Q: What does PBE0-D3(BJ)/SMD//B3LYP-D4 give for the wet-etch step in which HF in water breaks the Si-O bond of the SiO2 cluster model Si(OH)F2-OSiH3 (no added explicit waters, c(etchant) = 1 mol dm⁻³, via an associative pathway) (remark: this method missed its lab check; in ωB97M-V/SMD it lies below a neighboring minimum, so is no barrier from that side)?
A: The ΔG(TS3, Si–O cleavage) vs. separated reactants at 25 °C is 20.8 kJ/mol.

Task: estimate the PBE0-D3(BJ)/SMD//B3LYP-D4 result for the aqueous cleavage of the Si-O bond of SiF3-OSi(OH)3 (a cluster model of SiO2) by water (helped by acetic acid) (extra explicit waters: 3, etchant: 1 M, mechanism: associative) (remark: this method missed its lab check; in ωB97M-V/SMD it lies below a neighboring minimum, so is no barrier from that side).
Answer: Gibbs free energy of TS3 (2 H transfers) relative to the separated reactants at 25 °C 18.9 kJ/mol

Q: What does r²SCAN-D4/SMD//B3LYP-D4 give for the Sn(OH)3-OSn(OH)3 + H2C2O4 Sn-O bond-cleavage step in water, on a cluster model of SnO2 (3 additional explicit waters, etchant concentration 1 mol/L, via initial coordination of the entering group to the metal) (remark: this method missed its lab check; no saddle was found, so a constrained structure stands in for it; includes the metal's uptake of water; the metal may hold too few waters; forms with a further bridge, which can be much lower, were left out)?
A: The ΔG(TS3, Sn–O cleavage) vs. separated reactants at 25 °C is -108.3 kJ/mol.

Q: What does r²SCAN-D4/SMD//B3LYP-D4 give for the aqueous cleavage of the Ge-O bond of GeF3-OSi(OH)3 (a cluster model of a silicate of Ge) by acid hydrolysis with H3O⁺ (3 further explicit waters, etchant at 1 mol/L, associative path) (remark: this method missed its lab check; in ωB97M-V/SMD it lies below a neighboring minimum, so is no barrier from that side)?
A: The Gibbs energy ΔG of transition state 3 (hydrogen transfer step) with respect to infinitely separated reactants at 25 °C is -22.7 kJ/mol.

Task: estimate the ωB97M-V/SMD//B3LYP-D4 result for the wet-etch step in which aqueous OH⁻ breaks the Si-H bond of the silicon model cluster Si(SiH3)3-H (extra explicit waters: 2, etchant: 1 M, mechanism: associative) (remark: this method missed its lab check; in ωB97M-V/SMD it lies below a neighboring minimum, so is no barrier from that side).
Answer: Gibbs energy ΔG of transition state 3 (hydrogen transfer step) with respect to infinitely separated reactants at 25 °C 49.0 kJ/mol

Q: What does ωB97M-V/C-PCM//B3LYP-D4 give for the aqueous cleavage of the B-O bond of B(OH)F-OSi(OH)3 (a cluster model of borosilicate glass) by HF with H3PO4 (3 further explicit waters, etchant at 1 mol/L, its parts already together, associative path) (remark: this method missed its lab check; no saddle was found, so a constrained structure stands in for it)?
A: The ΔG of TS3 vs. separated reactants (B-O bond breaking, 2 H transfers, 25 °C) is 31.1 kJ/mol.

Q: What does ωB97M-V/SMD//B3LYP-D4 give for Y-O bond breaking by F⁻(aq) in Y2O3 modeled as an YF2(H2O)-OY(OH)2(H2O) cluster (3 additional explicit waters, etchant concentration 1 mol/L, via initial coordination of the entering group to the metal) (remark: this method missed its lab check; in ωB97M-V/SMD it lies below a neighboring minimum, so is no barrier from that side; includes the metal's uptake of water; the metal may hold too few waters; forms with a further bridge, which can be much lower, were left out)?
A: The ΔG(TS3, Y–O cleavage) vs. separated reactants at 25 °C is -50.2 kJ/mol.

Q: What does PBE0-D3(BJ)/SMD//B3LYP-D4 give for the aqueous cleavage of the Ge-O bond of Ge(OH)F2-OSiH3 (a cluster model of SiGe's oxide) by H3PO4 (3 further explicit waters, etchant at 1 mol/L, associative path) (remark: this method missed its lab check; in ωB97M-V/SMD it lies below a neighboring minimum, so is no barrier from that side)?
A: The Gibbs energy ΔG of transition state 3 (hydrogen transfer step) with respect to infinitely separated reactants at 25 °C is -9.9 kJ/mol and the G_rel of the 4th TS (H transfer, 25 °C, zero at separated reactants) is 4.1 kJ/mol.